Calculated properties

GaAl₄N₅ (space group #87), Pb dopant on a Ga site, 1/4 substitution | DFT (LDA) (remark: doubtful) | cell spin magnetic moment: 0.470 μB | largest atomic spin magnetic moment: 0.118 μB
magnesium oxalate (space group #14), Li dopant on a Mg site, 1/4 substitution | DFT (r2SCAN) | cell spin magnetic moment: 1 μB | largest atomic spin magnetic moment: 0.123 μB
MnSnSe₄, neutral Se vacancy (next to 1 Mn and 2 Sn) in a sheet, 36 atoms/cell | DFT (PBEsol) (remark: doubtful) | cell spin magnetic moment: 16.34 μB
magnesium orthosilicate (space group #36), B dopant on a Si site, 1/6 substitution | r2SCAN+SOC | cell spin magnetic moment: 1 μB | largest atomic spin magnetic moment: 0.538 μB | magnitude of the largest atomic orbital magnetic moment: 0.002 μB